Calculated properties

compound & symmetry & case & theory & remark & result \\
\hline
elemental silicon & - & complex formed by substitutional Au and substitutional Sb (Au_Si–Sb_Si), charge +1, spin 1/2, about Cs symmetry, nucleus: Si with 4 Si at 2.35 to 2.37 Å, 6.07 Å from the atom with the most spin, mean of 2 alike & DFT-HSE06 & the ground state is unsure; the isotropic part lacks core polarization & Fermi-contact hyperfine coupling a for silicon-29 -15.3 MHz; anisotropic HF interaction constant b for ²⁹Si (defined by A∥ = a + 2b) -4.52 MHz \\
pre-reaction complex of the gas-phase protolysis Al(CH3)(OH)2 + H2O → Al(OH)3 + CH4 & - & in the singlet electronic state & ωB97M-V//ωB97X-D3(BJ) & not checked against measurements & enthalpy at 298 K with respect to the infinitely separated reactants -79.4 kJ/mol \\
amorphous ternary oxide containing gallium and zinc in a mole ratio of 1 to 1 & - & Zn atom (bonded to 4 O; to 3 O without the defect; 2.59 Å from the defect) at interstitial H (charge +1; as a hydroxyl; nearest metals Ga at 2.4 Å, Ga at 2.4 Å, Zn at 2.5 Å, Zn at 2.6 Å and Zn at 2.9 Å) & DFT-r2SCAN & such values missed their lab check; a learned potential made the glass & ⁶⁷Zn quadrupolar coupling constant C_Q 23.4 MHz; EFG asymmetry parameter η 0.53 \\
dissociation of adsorbed CHCHCHCHCHCH into adsorbed CHCHCHCHCHC and H on Pt(111) & - & - & rev-vdW-DF2 & this method missed its lab check & activation barrier relative to the adsorbed reactant 0.71 eV \\
bare W(110) & - & ordered monolayer of the phosphonic acid C11H23O3P (R-PO(OH)2 → RPO3H* + ½ H2, R = undec-10-enyl) & r2SCAN+rVV10 on rev-vdW-DF2 geometries & this kind of calculation missed its lab check & molecular areal density of lowest energy per molecule (candidates 3.54, 4.04 and 4.72) 4.72 molecules/nm² \\
wet chemical oxidation of the Ge-Si bond in SiGe (cluster model GeH2F-SiH3) by HO2⁻ in water & - & stepwise oxidative pathway, 1 M etchant, 3 added explicit waters & ωB97M-V/SMD//B3LYP-D4 & this method missed its lab check; the vibrations don't confirm a saddle & electronic energy of the second transition state relative to the separated reactants (Si-O forms and Ge-O breaks) -30.8 kJ/mol \\
a shorted capacitor of tetragonal (P4mm) PbTiO3 (001) on SrO-ended SrRuO3(001) and under Pd(001) & - & 17 cation planes thick, ending in TiO2, cubic perovskite SrRuO3 and fcc Pd strained to fit the film, abrupt single-domain model, polarized toward the top interface & r2SCAN+rVV10 & not checked against measurements & out-of-plane strain εzz in the middle of the film (vs. bulk at the same in-plane lattice constants) -4.2 %; average out-of-plane polar displacement of cations relative to anions in the bulk 0.41 angstrom \\
O vacancy near an interface of the Al2O3/SiO2/Si(001) stack & - & 0.9 Å into the amorphous SiO2 from interface 4, the lower (001) face of Si against SiO2, at a site bonded to 2 Si, Fermi level at the VBM of Si, against O2 molecules & DFT-HSE06 & one site in one model; includes a wider rearrangement of the stack; not converged with the cell's size; not checked against measurements & defect formation energy in charge state +1 7.04 eV \\
aqueous [VO(NO3)(H2O)4]⁺ & - & distorted octahedral, doublet, ligand bound by 1 O; ligand, in any protonation state: nitrate & B3LYP-D4/C-PCM with no outer waters & - & O–H bond length for the most positively charged H 0.973 angstrom; zero-point energy correction 313.3 kJ/mol; V coordination number 6 \\
single Hf atom adsorbed at a close-packed step of Cu(100) & - & - & RPBE & the same calculation in r2SCAN+rVV10 missed its lab check on barriers; the adatom is metastable, as it's lower once it enters or rearranges the surface & ledge diffusion barrier, hopping at the foot of the step 0.327 eV; step-edge crossing barrier for a downward hop, referenced to the adatom at the upper edge 1.256 eV; descent saddle-point energy for the exchange mechanism, relative to the upper-edge adsorption site 0.213 eV \\
aluminium nitride & P63mc, No. 186 & ordered O-for-N substitution (1 per 8 N sites), wurtzite, charge-neutral Al8N7O supercell, space group P1, uniaxial tension along [0001], other stresses relaxed & DFT-r2SCAN & the cell distorts with no load, and only one orientation of that was followed; a metastable form, as the cell has a lower one with no load & net magnetic moment M per 16-atom cell at tensile strain ε = 12.5% 0.90 μ_B; net magnetic moment M per 16-atom cell at tensile strain ε = 13.3% 0.85 μ_B; net magnetic moment M per 16-atom cell at tensile strain ε = 13.6% 0.84 μ_B \\
indium gallium zinc oxide & P2/m, No. 10 & complex formed by In-site W and a Zn-on-Ga antisite (W_In–Zn_Ga), cation-ordered model, 6-fold O-coordinated In site, mean neighbour distance 2.19 Å, spin moment 1 μB at charge +1 and 2 μB at charge 0, higher-energy local minimum at charge +1 & DFT-HSE06 & such values missed their lab check & relaxation energy in charge state +1, from the equilibrium geometry of charge state 0 0.92 eV; SHR in charge state +1, from the geometry of charge state 0 20; ħΩ (charge +1, +1/0 configuration coordinate) 41 meV; ħΩ (charge 0, +1/0 configuration coordinate) 40 meV; free-to-bound emission linewidth at 0 K (hole capture in charge state 0) 0.48 eV \\
gas-phase formation of MoO(SiCl3)F3 and SiCl3F from MoOF4 and Si2Cl6 by silylation & - & - & transition-state theory with Eckart tunneling on r2SCAN-D4//ωB97X-D3(BJ) & not checked against measurements & log₁₀ of the rate coefficient in cm³ molecule⁻¹ s⁻¹ at 100 °C in the high-pressure limit -36.1; log₁₀ of the rate coefficient in cm³ molecule⁻¹ s⁻¹ at 200 °C in the high-pressure limit -31.7; log₁₀ of the rate coefficient in cm³ molecule⁻¹ s⁻¹ at 300 °C in the high-pressure limit -28.8; log₁₀ of the rate coefficient in cm³ molecule⁻¹ s⁻¹ at 400 °C in the high-pressure limit -26.7 \\
bare Ni(111) & - & surface Ni atom (bonded to 9 Ni, and to N of the adsorbate; 0.1 Å above the adsorbate-free surface's top heavy atom; one of 3 alike) beside the adsorbed product of the step Ti(NMe2)4 → Ti(NMe2)3* + NMe2*, coverage 1.20 per nm² & RPBE ΔSCF on r2SCAN+rVV10 geometries & its lab check passed, but had no case like this; its calibration, in a metal, may not carry over; the product may have lower forms; about the mean of a spin-split line & Ni 2p3/2 core-level binding energy relative to EF (calibrated against one experimental peak) 852.13 eV \\
O vacancy with added H near the interface of SiO2 on the polar faces of GaN & - & depth 2.5 Å in a-SiO2 from interface 1 with the Ga face (0001) of GaN & DFT-HSE06 & one site in one model; the passivant doesn't stay bonded at the defect & net spin polarization N↑ − N↓ in charge state +2 1 μ_B; d(H–O), shortest bond of the H atom, q = +2 1.007 angstrom; IAO charge on the hydrogen atom (q = +2) 0.39 e; maximum on-site spin moment from Hirshfeld partitioning, on Si, charge state +2 0.34 μ_B \\
gas-phase ion-pair formation e⁻ + In(NMe2)3 → In(NMe2)2⁻ + NMe2⁺ (rearranged) + e⁻ & - & - & PBE0-D3(BJ)//ωB97X-D3(BJ) & not checked against measurements & thermochemical onset at 0 K 6.10 eV \\